wurtzite-structured aluminum nitride (10−10) with a lithium (110) overlayer / r2SCAN+rVV10 / spacing 1.94 Å
CuAu(101) on ZrO2(111) (baddeleyite structure) / r2SCAN+rVV10 / spacing 1.87 Å
ruthenium diboride-structured osmium diboride (210) with a rhodium (111) overlayer / r2SCAN+rVV10 / spacing 1.32 Å
Pt(001) on GeO2(0001) (quartz structure) / r2SCAN+rVV10 / spacing 2.93 Å
Mg-ended cubic perovskite-structured potassium magnesium fluoride (001) with a Cu3Au (111) overlayer / r2SCAN+rVV10 / spacing 2.52 Å
Nb-ended aluminium diboride-structured niobium diboride (0001) with a molybdenum (110) overlayer / r2SCAN+rVV10 / spacing 2.40 Å
Li-ended γ-LiAlO2-structured lithium aluminate (101) with an antimony (0001) overlayer / r2SCAN+rVV10 / spacing 2.45 Å
Rh(111) on YAlO3(010) (orthorhombic perovskite structure) / r2SCAN+rVV10 / spacing 1.96 Å
rhenium trioxide-structured rhenium trioxide (110) with an osmium (0001) overlayer / r2SCAN+rVV10 / spacing 2.01 Å
rhombohedral oxyfluoride-structured yttrium oxyfluoride (0001) with an yttrium (0001) overlayer / r2SCAN+rVV10 / spacing 2.26 Å
titanium dioxide (110) (brookite type) with a bismuth (0001) overlayer / r2SCAN+rVV10 / spacing 2.39 Å
hafnium oxide (001) (tetragonal zirconia type) with a zinc (0001) overlayer / r2SCAN+rVV10 / spacing 2.56 Å
Pd(111) on TiO2-ended BaTiO3(001) (cubic perovskite structure) / r2SCAN+rVV10 / spacing 2.21 Å
fluorite-structured strontium fluoride (111) with a ruthenium aluminide (110) overlayer / r2SCAN+rVV10 / spacing 2.16 Å
Mg-ended cubic perovskite-structured potassium magnesium fluoride (001) with a copper (111) overlayer / r2SCAN+rVV10 / spacing 2.69 Å
titanium dioxide (101) (anatase type) with a platinum (001) overlayer / r2SCAN+rVV10 / spacing 1.87 Å
Fe2P-structured palladium silicide (10−11) with an aluminum (111) overlayer / r2SCAN+rVV10 / spacing 1.63 Å
N-ended antiperovskite-structured Ti3AlN (111) with a gold (111) overlayer / r2SCAN+rVV10 / spacing 1.82 Å
fluorite-structured cadmium fluoride (111) with a molybdenum (110) overlayer / r2SCAN+rVV10 / spacing 1.63 Å
zirconia (001) (tetragonal zirconia type) with a gallium (010) overlayer / r2SCAN+rVV10 / spacing 1.66 Å
Bi(0001) on BeAl2O4(100) (olivine structure) / r2SCAN+rVV10 / spacing 2.39 Å
Ir(001) on AlF3(11−20) (rhombohedral trifluoride structure) / r2SCAN+rVV10 / spacing 2.10 Å
rhombohedral perovskite-structured lanthanum aluminate (11−20) with a rhodium (111) overlayer / r2SCAN+rVV10 / spacing 1.96 Å
Sr(111) on ScN(001) (rock salt structure) / r2SCAN+rVV10 / spacing 2.78 Å
Cu3Au(111) on TiO2(110) (rutile structure) / r2SCAN+rVV10 / spacing 1.82 Å
rhenium trioxide-structured rhenium trioxide (110) with a silver (001) overlayer / r2SCAN+rVV10 / spacing 1.76 Å
gallium oxide (0001) (corundum type) with a cobalt (0001) overlayer / r2SCAN+rVV10 / spacing 2.08 Å
rutile-structured iridium oxide (101) with a nickel (111) overlayer / r2SCAN+rVV10 / spacing 1.45 Å
rock salt-structured hafnium carbide (110) with a hafnium (0001) overlayer / r2SCAN+rVV10 / spacing 1.88 Å
FeSi-structured cobalt monosilicide (110) with a titanium (0001) overlayer / r2SCAN+rVV10 / spacing 1.48 Å
Pb(111) on ZrO2(210) (polar orthorhombic hafnia structure) / r2SCAN+rVV10 / spacing 2.40 Å
orthorhombic perovskite-structured lanthanum scandate (100) with a copper (001) overlayer / r2SCAN+rVV10 / spacing 1.76 Å